Formula & Space group & Functional & ΔH$_{mix}$ relative to Ta$_{2}$O$_{5}$ (Cmmm) and Nb$_{2}$O$_{5}$ (Cmmm) [meV per atom] \\
\hline
ordered Ta$_{1.5}$Nb$_{0.5}$O$_{5}$ & Cm & r²SCAN & -0.190 \\